Simulation summary

* 1,3-cyclohexadiene adsorbed on bare Cu(111), adsorbed without dissociation, 1.14/nm²: r2SCAN+rVV10 shortest adsorbate–surface C–Cu distance 2.13 Å, largest adsorption-induced change in C-C bond length 0.065 Å